DFT results

cubic magnesia (Fm$\bar{3}$m, cubic) / r2SCAN / electronic permittivity behind the polarons: 3.00 / static permittivity behind the polarons: 9.8 / mean energy of the longitudinal polar phonons: 89 meV
triclinic Au(SeO$_{3}$)Br (P$\bar{1}$, triclinic) / perturbation theory for the dielectric response (r2SCAN) / electronic permittivity behind the polarons: 5.02